Simulation summary

We ran HSE06 on r²SCAN geometries on an O atom (bonded to 2 Ga and 1 Zn; to 1 In, 1 Ga and 1 Zn without the defect; 3.95 Å from the defect) at an O vacancy holding one H (charge -1; as H on metal; the missing O was bonded to 1 In, 1 Ga and 2 Zn; nearest metals Zn at 1.8 Å, In at 2.0 Å, Ga at 2.2 Å, Zn at 2.3 Å and In at 3.4 Å) in amorphous InGaZnO4 cooled from the melt at 270 K/ps (remark: such values missed their lab check; a learned potential made the glass; it may ionize in a larger cell; metals trap two of the electrons, and in HSE06 such forms are almost never as stable as charge +1; includes a lasting rearrangement of the glass) and found that its quadrupole coupling C_Q of ¹⁷O is 5.34 MHz.